Crystal & Symmetry & Case & Method & Remark & Result \\
\hline
hydroxylated α-Al2O3(0001), with 15.3 bridging OH per nm² & - & band of the O-H stretch of hydrogen-bonded OH bonded to two Al and Hf (2 modes per cell) at the reacting site after the step O-H* + HfCl4 → O-HfCl3* + HCl, 1.4 nm² cell & PBEsol & not checked against measurements; the product may have lower forms & absolute IR intensity A per cell (E-field perpendicular to the surface) 11 km/mol \\
SiF4 adsorbed on hydroxylated monoclinic ZrO2(-111), with 4.5 bridging OH per nm² & - & coverage 0.75 per nm², intact & r2SCAN+rVV10 & not checked against measurements; a bond of the surface opens & adsorption energy, defined as E(adsorbate/surface) − E(surface) − E(free adsorbate) -2.50 eV \\
purple plague (AuAl$_2$) & Fm-3m, cubic & - & r2SCAN & not checked against measurements & PDOS_Al-s(E$_F$)/ΣPDOS(E$_F$) 8 %; Al p-state weight in the summed PDOS at E$_F$ 75 %; Al d-orbital share of the PDOS at E$_F$ 1 %; PDOS_Au-s(E$_F$)/ΣPDOS(E$_F$) 2 %; Au p-state weight in the summed PDOS at E$_F$ 9 %; Au d-orbital share of the PDOS at E$_F$ 6 % \\
a-SiO$_2$ (4.1 OH/nm²) & - & C atom (in C12H31MoN4; bonded to 3 H and N; one of 4 alike) of reacted Mo(NtBu)2(NMe2)2 (turned into C12H31MoN4 (with H from the slab, on O)), adsorption density 0.34 nm⁻² & r2SCAN+rVV10 & one small patch, and a learned potential made the glass; the surface is metastable, as it has a lower form; other products may be lower & length of the shortest carbon–hydrogen bond 1.09 angstrom; largest bonded C–H distance 1.10 angstrom; C–N bond length 1.45 angstrom; z − z(top heavy atom of the adsorbate-free surface) 2.5 angstrom \\
gaseous WF5(NEt2) & - & name: (diethylamido)pentafluorotungsten & ωB97M-V//ωB97X-D3(BJ) & the ion is at best metastable & energy of the optimised cation relative to the vertically ionised molecule -0.92 eV \\
antiparallel bilayer of PtSe2 on SnS2 in AbC CbA stacking & - & sites labeled bottom to top, uppercase for anions and lowercase for cations, strained to the same lattice parameter & optB86b-vdW & not checked against measurements; sensitive to the choice of valence shells & ΔE vs. AbC AcB stacking 89.35 meV per unit cell; spacing of the atomic planes bounding the van der Waals gap 3.659 angstrom \\
diamond cubic silicon & Fd-3m, cubic & substitutional Pt, q = +1, 1 unpaired spin, defect density 1e20 cm⁻³, without phonon-carrier scattering & HSE06 (partly with r2SCAN force constants) + T-matrix and Boltzmann transport & the same calculation in r2SCAN missed its lab check on dopants that give free carriers; leaves out scattering by the defect's spin or reorientation; rough, as its electronic state depends on the k-points & average phonon-defect scattering rate at 1 THz due to force-constant changes only 4.1 ns⁻¹; average phonon-defect scattering rate at 1.5 THz due to force-constant changes only 50 ns⁻¹; average phonon-defect scattering rate at 2 THz due to force-constant changes only 630 ns⁻¹; average phonon-defect scattering rate at 3 THz due to force-constant changes only 100 ns⁻¹; average phonon-defect scattering rate at 4 THz due to force-constant changes only 110 ns⁻¹; average phonon-defect scattering rate at 6 THz due to force-constant changes only 110 ns⁻¹ \\
4H-silicon carbide & P6$_3$mc, hexagonal & Ti in an interstitial position, 4H polytype, charge +2, spin 1, about C3v symmetry, nucleus: Si with 4 C at 1.88 Å, 3.95 Å from the atom with the most spin, mean of 3 alike & DD-PBE0 on HSE06 geometries & the isotropic part lacks core polarization & ²⁹Si a$_{iso}$ 4.32 MHz; b(²⁹Si) (A∥ = a + 2b) 0.18 MHz \\
HF adsorbed on Si/Ti-terminated C54-TiSi2(131) (axes a < b < c) & - & - & rev-vdW-DF2 & - & change in zero-point energy upon adsorption 0 eV; q$_{ads}$ (Bader) -0.19 e; work function change upon adsorption at one adsorbate per 1.11 nm² 0.11 eV; wavenumber of the stiffest harmonic adsorbate mode 2088 cm⁻¹ \\
gaseous GaH(NMe2)2 & - & name: bis(dimethylamido)hydridogallium & PBE0-D3(BJ)//ωB97X-D3(BJ) & not checked against measurements; the ion is at best metastable & AEA 0.02 eV; E(neutral) − E(anion) at the anion's equilibrium geometry 1.15 eV \\
dissociative electron capture by gaseous GeCl$_2$(CO) to give GeCl(CO)⁻ and atomic chlorine & - & - & r2SCAN-D4//ωB97X-D3(BJ) & not checked against measurements & thermochemical threshold at 0 K 1.95 eV \\
the gas-phase dissociative ionization e⁻ + W(CO)5(NH3) → W(CO)4(NH3)⁺ + CO + 2 e⁻ & - & - & B2GP-PLYP-D3(BJ)//ωB97X-D3(BJ) & not checked against measurements & thermochemical threshold at 0 K 9.40 eV \\
m-Hf$_{0.5}$Zr$_{0.5}$O$_2$ (space group P21/c) with substitutional Al at 3.12% of cation sites and F at 1.56% of anion sites & - & cell and ions relaxed to zero stress, single Zr$_{16}$Hf$_{15}$AlO$_{63}$F SQS cell & r2SCAN+rVV10 & not checked against measurements & relative energy with respect to the ferroelectric Pca2_1 phase -36.7 meV per formula unit \\
wurtzite aluminum nitride & - & Pd dopant on an Al site, neutral defect with 3 unpaired electrons & r2SCAN & - & Pd self-force constant along the softest principal axis 11.3 eV/Å²; on-site IFC of Pd (intermediate axis) 12.3 eV/Å²; on-site spring constant k$_{max}$ of palladium in the direction of greatest stiffness 12.3 eV/Å² \\
Mo((CH3)3CN)2(N(CH3)2)2 adsorbed on Si-terminated tetragonal MoSi2(112) precovered with 15.7 Si per nm² & - & 1.65 nm² cell & RPBE//rev-vdW-DF2 & the same calculation in rev-vdW-DF2 missed its lab check on clean surfaces; the surface itself rearranges; the layer rearranges into a lower form than its reference; the search may have missed a lower arrangement of the layer; the layer is metastable; it binds differently on the clean surface & adsorption energy difference from the bare surface (positive if weaker) -0.32 eV \\
wurtzite ZnS with 16.7% Ca on the cation sublattice & - & σ = 0, monodomain, single SQS configuration, Zn$_{40}$Ca$_8$S$_{48}$ & r2SCAN & not checked against measurements; uncertain, as one strain is very soft & piezoelectric strain constant d$_{31}$ -6.1 pm/V; piezoelectric strain constant d$_{15}$ -6.8 pm/V \\
a-InGaZnO (In:Ga:Zn = 1:1:4) & - & O atom (bonded to 1 Ga and 3 Zn; 2.60 Å from the defect) at interstitial H (charge -1; as H on metal; nearest metals Ga at 1.6 Å, In at 2.2 Å, Zn at 2.5 Å, In at 3.4 Å and Ga at 3.5 Å) & r2SCAN & not checked against measurements; a learned potential made the glass; usually not the lowest form at this charge; includes a lasting rearrangement of the glass; without the cell's charged background, about 0.2 eV higher per unit of positive charge; with the core hole its sign may differ & initial-state ΔBE(O 1s) vs. the O mean in the defect-free film 0.69 eV; initial-state O 1s core-level binding energy shift relative to the same atom in the defect-free structure -0.12 eV \\
loss of one H atom from adsorbed CHOH to the surface, forming COH* and H*, on Al-terminated CuAl$_2$(001) (θ phase) & - & - & harmonic transition-state theory on optB88-vdW//rev-vdW-DF2 & the same calculation in rev-vdW-DF2 missed its lab check on barriers & log10 of the forward rate constant in s⁻¹ at 200 °C -3.4; log10 of the forward rate constant in s⁻¹ at 300 °C -0.4; log10 of the forward rate constant in s⁻¹ at 400 °C 1.8; common logarithm of the rate constant of the back reaction in s⁻¹ per site, at 300 °C and unit coverages 6.0 \\
rhodium (Rh) & Fm-3m, cubic & freestanding (110) thin film (t = 1.21 nm), 9-atomic-layer-thick film & RPBE on rescaled r2SCAN geometries & not checked against measurements & per-atom excess energy E$_{exc}$ vs. bulk (0 K) 0.310 eV per atom; energy relative to bulk, normalised to the nominal surface area (T = 0 K) 2.13 J m-2 \\
amorphous InGaZnO$_4$ generated with a cooling rate of 270 K/ps & - & O atom (bonded to 3 In and 1 Zn; 3.21 Å from the defect) at interstitial H (charge +1; as a hydroxyl; nearest metals In at 2.6 Å, In at 2.7 Å, In at 2.8 Å, Ga at 2.8 Å and Zn at 2.9 Å) & LAK on r2SCAN geometries & such values missed their lab check; a learned potential made the glass; includes a lasting rearrangement of the glass & ¹⁷O quadrupolar coupling constant C_Q 2.41 MHz \\
amorphous Ga-Zn-O with Ga:Zn = 1:5 & - & Zn atom (with a share of the trapped electrons; neighbours O at 1.94 and 2.00 Å; nearest metal Zn at 2.43 Å; 2.22 Å from the defect) at an O vacancy holding one H (charge -1; as H on metal; the missing O was bonded to 4 Zn; nearest metals Zn at 1.7 Å, Zn at 2.1 Å, Zn at 2.2 Å, Zn at 2.7 Å and Ga at 3.1 Å) & HSE06 on r2SCAN geometries & such values missed their lab check; a learned potential made the glass; it may ionize in a larger cell; metals trap two of the electrons, and in HSE06 such forms are almost never as stable as charge +1 & ⁶⁷Zn quadrupolar coupling constant C_Q 41.1 MHz; electric-field-gradient (EFG) asymmetry η 0.37 \\
gas-phase dissociation nOctSH⁺ → CH3CH2CH2CH2CH2CH2CH2CH2S + H⁺ & - & parent molecule: 1-octanethiol & ωB97M-V//ωB97X-D3(BJ) & not checked against measurements & D(0 K) 8.44 eV \\
a-InGaZnO (In:Ga:Zn = 1:3:6) & - & Ga atom (bonded to 4 O; 3.17 Å from the defect) at an O vacancy (charge +2; the missing O was bonded to 1 In and 2 Zn; nearest metals In at 2.3 Å, Zn at 2.6 Å, Zn at 2.9 Å, Zn at 2.9 Å and Zn at 3.1 Å) & r2SCAN & such values missed their lab check; a learned potential made the glass & ⁷¹Ga quadrupole coupling constant (C_Q) -14.9 MHz; electric-field-gradient (EFG) asymmetry η 0.71 \\
amorphous In-Ga-Zn oxide (In:Ga:Zn = 10:1:1) & - & In atom (bonded to 6 O; to 5 O without the defect; 2.51 Å from the defect) at interstitial H (charge +1; as a hydroxyl; nearest metals In at 2.5 Å, In at 2.6 Å, In at 2.8 Å, In at 2.9 Å and In at 2.9 Å) & r2SCAN & such values missed their lab check, which had only other elements; a learned potential made the glass; the structure isn't a minimum in HSE06; includes a lasting rearrangement of the glass & ¹¹⁵In quadrupolar coupling constant C_Q -165 MHz; electric-field-gradient (EFG) asymmetry η 0.82 \\
AuAl & P21/m & interstitial Cl, cell with β = 92° & PBEsol & not checked against measurements; a host atom left its site as it relaxed; may depend on the cell's size & E$_f$ − E$_f$,min for Cl sites, Au-rich limit bounded by zero native defect formation energy 1.52 eV; E$_f$ − E$_f$,min for Cl sites, Al-rich limit bounded by zero native defect formation energy 2.47 eV; relative formation energy of Cl (most stable site = 0) at chemical potentials midway between the two limits 2.00 eV \\
slab model of the orthorhombic Pca21 Hf$_{0.5}$Zr$_{0.5}$O$_2$ (011) surface (free-standing, 8 cation layers) & - & polar axis c, Hf and Zr in alternate planes, with 1 × (O replaced by N on the positive face and H⁺ added on the negative face) per 37 Å² cell & PBEsol on r2SCAN+rVV10 geometries & not checked against measurements; sensitive to the arrangement of H & ΔE$_{vac}$ (P+ surface minus P− surface) 0.24 eV \\
a-HfO$_2$ (6.7 OH/nm²) & - & reaction [C4H9O3P]H* + Hf(NEtMe)4 → [C4H9O3P]Hf(NEtMe)3* + HNEtMe (Hf(NEtMe)4 = tetrakis(ethylmethylamido)hafnium) at a full inhibitor layer of butylphosphonic acid (bound by BuPO3H2 + OH* → PC4H10O3* + H2O; 3.3 per nm²), less one molecule per cell,, 1.19 nm² periodic slab model & HSE06-D3(BJ)//r2SCAN+rVV10 & not checked against measurements; one patch of a glass that a learned potential made; other bonds change too; the separated products may be too high & energy of the separated products relative to the separated reactants -1.39 eV \\
Cu-doped Σ9 (221)[1-10] symmetric tilt grain boundary in bcc Mo & - & Γ = 1/0.89 atoms/nm² & r2SCAN & not checked against measurements & segregation energy to the free surface, referenced to a substitutional solute in bulk Mo, most favourable site on either fracture surface (negative favours segregation) -1.58 eV \\
dissociative electron capture by gaseous SiH$_2$FBr to give SiHFBr + H⁻ & - & - & ωB97M-V//ωB97X-D3(BJ) & not checked against measurements & thermochemical threshold at 0 K 3.19 eV \\
Be and Hf co-doped wurtzite AlN (16.7% and 16.7% of cation sites, respectively) & - & cell and ions relaxed to zero stress, single Al$_{32}$Be$_8$Hf$_8$N$_{48}$ SQS cell & r2SCAN+rVV10 & - & cell volume per cation 21.25 Å^3; c-to-a ratio 1.547; mean internal coordinate u 0.3905 \\
diffusion of the interstitial N along the Σ3 (111)[1-10] symmetric tilt grain boundary in CsCl-type IrAl & - & - & RPBE & not checked against measurements & activation energy for migration along [1-10] 0.68 eV; activation energy for migration along [11-2] 0.68 eV; excess migration barrier over bulk for the easiest direction 0.23 eV; migration barrier in the easiest direction minus the bulk's, plus the segregation energy -1.99 eV \\
dissociative electron capture by gaseous HfCl$_3$Br to give HfCl$_3$⁻ and atomic bromine & - & - & ωB97M-V//ωB97X-D3(BJ) & not checked against measurements & thermochemical threshold at 0 K 3.11 eV \\